First-principles data

Compound & Space group & System & Functional & Remark & Result & measured \\
\hline
Ta$_2$W$_3$N$_5$ & P$\bar{6}$m2 & - & PET-OMat-S (machine-learned potential) & - & lowest optical phonon at the zone centre (negative if imaginary) 54.07 cm⁻¹ & - \\
B5N3PAs & Imm2 & at 8 GPa & GFN1-xTB (tight binding) & - & volume 8 Å³/atom & - \\
La$_3$LuO$_6$ & P3m1 & +3.6% [0001] uniaxial strain, lateral dimensions fixed & DFT (r2SCAN) & - & lowest optical phonon at the zone centre (negative if imaginary) 48.47 cm⁻¹; mean electronic relative permittivity 4.359; long-wavelength refractive index (mean over directions) 2.088; birefringence (extraordinary less ordinary index) -0.049 & - \\
BaTa2O6 & C2/m & - & DFT (r2SCAN) & - & lattice constant a 9.927 Å; lattice constant b 3.901 Å; lattice constant c 7.873 Å; density 7.008 g/cm³; mean distance to the nearest neighbour 1.968 Å; β of the conventional cell 112.3 ° & BaTa2O6 (hexagonal, P6/mmm): density = 7.65 g/cm³ (experimental density) \\
ZrSiC$_2$ & Pmn2$_1$ & in the unit cell of TiSiC$_2$ & DFT (LDA) & - & calculated band gap 0.4 eV & - \\
Ag$_2$AuSn$_2$ & P3m1 & - & r2SCAN+SOC & - & energy of formation 0.1 eV/atom & - \\
LuNi$_4$Ge & F$\bar{4}$3m & in the unit cell of LuNi$_4$Sn & r2SCAN+rVV10 & - & density of states within about 0.2 eV of the Fermi level 0.832 states/eV per atom & - \\
Mg$_2$CdZnO$_4$ & P$\bar{4}$m2 & - & DFT (r2SCAN) & - & volume 13 Å³/atom & - \\
Rh$_3$Hg$_2$Sb & P$\bar{3}$m1 & - & r2SCAN+D3(BJ)-ATM+SOC & - & energy of formation -0.1 eV/atom & - \\
LiScAlBiO$_6$ & R3 & uniaxial strain ε = -1.5% along [1$\bar{1}$00] & DFT (r2SCAN) & - & lattice constant c 13.88 Å; density 5.854 g/cm³; mean distance to the nearest neighbour 1.963 Å; shortest distance from Al to its first shell of neighbours 1.900 Å; longest distance from Al to its first shell of neighbours 1.969 Å; mean transverse strain 0.421 % & - \\
NbRh$_2$Al$_3$ & P4/mmm & - & PET-OMat-S (machine-learned potential) & - & volume 15 Å³/atom & - \\
ZnAlGaSe3Te & P1 & - & DFT (r2SCAN) & - & volume 26 Å³/atom & - \\
L12 Fe$_3$Pt & - & - & SCAN & - & net moment 2.3 μB/atom & saturation moment per atom = 2.2 μB (Cu3Au (L1_2) type, ordered, extrapolated to 0 K, magnetization) \\
Rb$_2$CaThO$_4$ & P2/m & +3.6% equibiaxial strain in (010), other strain components zero & DFT (PBEsol) & without LO-TO splitting & top optical phonon 497 cm-1 & - \\
TaNbGaB & Cm & - & r2SCAN+D3(BJ) & - & volume 15 Å³/atom & - \\
MgCdPt$_2$In$_2$ & P$\bar{4}$m2 & - & r2SCAN+SOC & doubtful: it includes the strain energy of another functional's geometry & energy of formation -0.5 eV/atom & - \\
Cd$_3$S$_2$Se & Immm & under an applied pressure of 1 GPa & CHGNet 0.3.0 (machine-learned potential) & without LO-TO splitting & top optical phonon 182 cm-1 & - \\
D019 WCo$_3$ & P6$_3$/mmc & biaxially strained by -2% in the (0001) plane & PET-OMat-S (machine-learned potential) & without LO-TO splitting & top optical phonon 324 cm-1 & - \\
Cd$_2$HfO$_4$ & C2/m & - & rSCAN & - & hole mass (harmonic mean over directions) 1.554 m_e & - \\
Mg$_2$Zn$_2$SSe$_3$ & R3m & in the unit cell of Cd$_2$Zn$_2$SSe$_3$ & DFT (r2SCAN) & - & lowest optical phonon at the zone centre (negative if imaginary) 45.24 cm⁻¹ & - \\
CrB-type yttrium monosilicide & - & uniaxial strain ε = +1.6% along [100] & r2SCAN+D3(BJ)-ATM & - & calculated band gap 0.0 eV & unstrained YSi (Cmcm): band gap = 0 eV (metallic, no gap) \\
InGa$_2$Al$_3$As$_4$Sb$_2$ & Cm & uniaxial strain ε = -1.5% along [100] & DFT (PBEsol) & without LO-TO splitting & top optical phonon 356 cm-1 & - \\
Cd2Zn3O5 & I-4m2 & - & DFT (r2SCAN) & - & lowest optical phonon at the zone centre (negative if imaginary) 47.15 cm⁻¹; mean lattice thermal conductivity at 300 K 13.32 W/(m K); lattice thermal conductivity across the c axis at 300 K 16.43 W/(m K); mean lattice thermal conductivity at 300 K with a single isotope of each element 14.06 W/(m K) & - \\
Cd$_2$Mg$_3$ZnS$_6$ & Cm & - & DFT (PBEsol) & - & calculated band gap 2.0 eV & - \\